{"formula": "bare W(110) surface", "case": "surface W atom (bonded to H and 10 W; level with the adsorbate-free surface's top heavy atom; one of 2 alike) beside intact adsorbed Ti(NMe2)4, 0.88 nm⁻² coverage", "xc": "PBEsol ΔSCF on r2SCAN+rVV10 geometries", "remark": "its lab check passed, but had no case like this; at best metastable, as a reacted form is lower", "W 4f7/2 BE (vs. E_F, one-point calibration to experiment) [eV]": 31.14, "W 4f7/2 binding energy shift relative to the substrate peak [eV]": -0.25}